DFT results

1T-GeTe2 [P-3m1], (11-20) surface by r2SCAN+D4 → work function 4.87 eV
CoAlSi6 [R-3], (10-11) surface, no spin by r2SCAN → work function 4.46 eV
orthorhombic Co3Mn(0 2 1) surface [Cmmm] by r2SCAN → work function 4.22 eV
cubic RhNb12Ge3(2 1 1) surface [Fm-3] by r2SCAN → work function 3.87 eV
monoclinic W3Ta2Si10(1 0 0) surface [C2/m] by r2SCAN → work function 4.39 eV
tetragonal Mg6GeSb(1 0 2) surface [P4/nmm] by r2SCAN → work function 2.97 eV
orthorhombic Pd2Sr3O5(0 0 1) surface [Immm] by r2SCAN+rVV10 → work function 2.84 eV
Na4Ag2O [P4/nmm], (111) surface by r2SCAN → work function 2.69 eV